r²SCAN+rVV10 predicts that polar Pca21 HfO2 containing 12.5 La atoms per 100 cation sites and 3.12 compensating vacancies per 100 O sites (dopants successively filling adjacent cation sheets normal to [001]) (stress-free, Hf28La4O62 cell) (remark: the polar phase is strongly distorted) has a volume per cation of 34.35 Å3 and an average anion off-centering along the polar direction, relative to the fluorite sites of 0.235 Å.
HSE06 (partly with r²SCAN force constants) + T-matrix and Boltzmann transport predicts that an Al_i center in corundum-type Ga2O3 (charge +3, no free-carrier scattering, 1e20 defects/cm³, 300 K, relaxation-time approximation) (remark: the same calculation in r2SCAN missed its lab check on dopants that give free carriers; the defect's scattering is probably a little low) has a frequency below which phonons contribute 50% of κL of 2.2 THz and a phonon mean free path ℓ at which the normalised accumulated κ is 50% of 53 nm.
ωB97M-V/C-PCM//B3LYP-D4 predicts that Ge-H bond oxidation by H2O2 with F⁻ ions in aqueous solution, GeH(SiH3)2-H cluster model of SiGe (3 further explicit waters, etchant at 1 mol/L, its parts already together, one-step oxidation) (remark: this method missed its lab check; B3LYP-D4 and ωB97M-V disagree, so the saddle may be misplaced; probably too high, as this functional overestimates saddles with a long O-O bond; ωB97M-V's barriers for Ge and SiGe are far above those from measured etch rates) has a free energy of activation ΔG_act (25 °C, max. rise from reactants or any prior minimum) of 169.0 kJ mol⁻¹ and a log10 of the pseudo-first-order Eyring rate constant per bond in s⁻¹ at 25 °C and 1 mol/L preassociated etchant of -16.8.
HISS predicts that a Mo_Ti center in rutile TiO2 [P4_2/mnm] (net spin 1 μB at charge +1 and 2 μB at charge 0) (remark: depends on the cell's size; such values missed their lab check) has a relaxation energy in charge state +1, from the equilibrium geometry of charge state 0 of 1.03 eV, a Huang-Rhys parameter for charge state +1, from the relaxed geometry of charge state 0 of 23, a ħΩ (charge +1, +1/0 configuration coordinate) of 38 meV, a relaxation energy in charge state 0, from the equilibrium geometry of charge state +1 of 1.08 eV, a Huang-Rhys parameter for charge state 0, from the relaxed geometry of charge state +1 of 26 and a ħΩ (charge 0, +1/0 configuration coordinate) of 35 meV.